Simulation summary

Crystal  Symmetry  Theory  Remark  Result
ordered CuInTe1.5S0.5  C2, #5  r²SCAN  -  directional harmonic mean hole mass ⟨1/mh*⟩⁻¹ 0.402 mₑ; GH 23.06 GPa; Hill-averaged Young's modulus 60.53 GPa; Poisson's ratio νH in the Hill approximation 0.313; longitudinal wave speed cL in a polycrystal 3.831 km s⁻¹
Sn3S2Se4  P3m1, #156  PBEsol+D3(BJ)  -  directional harmonic mean hole mass ⟨1/mh*⟩⁻¹ 0.559 mₑ
Sb2S2Te  R3m, #160  r2SCAN+rVV10  -  directional harmonic mean hole mass ⟨1/mh*⟩⁻¹ 0.308 mₑ
Sr3La2O6  I4/mmm, #139  rVV10  doubtful  directional harmonic mean hole mass ⟨1/mh*⟩⁻¹ 1.484 mₑ
RbK4F5  C2/m  r2SCAN+rVV10  doubtful  directional harmonic mean hole mass ⟨1/mh*⟩⁻¹ 2.814 mₑ
ordered Al0.5In1.5S3  Cm, #8  TASK  doubtful  directional harmonic mean hole mass ⟨1/mh*⟩⁻¹ 0.958 mₑ
LiHgSeI  R3m, #160  r2SCAN-L  -  directional harmonic mean hole mass ⟨1/mh*⟩⁻¹ 0.165 mₑ
CsKBi2O5  P1, #1  EV93  doubtful  directional harmonic mean hole mass ⟨1/mh*⟩⁻¹ 1.389 mₑ